Calculated properties

1. NbWIr6 (space group P-6m2, no. 187), under uniaxial strain of +2% in the [0001] direction, other dimensions fixed: PBEsol ⟨dNN⟩ 2.729 Å, shortest Ir–neighbor distance in the first coordination shell 2.703 Å, maximum first-shell bond length around iridium 2.799 Å
2. MnFeNi6 (space group P4/mmm, no. 123), +1.6% biaxial strain parallel to (001), zero out-of-plane strain: PBE ⟨dNN⟩ 2.528 Å, shortest Fe–neighbor distance in the first coordination shell 2.520 Å, maximum first-shell bond length around iron 2.554 Å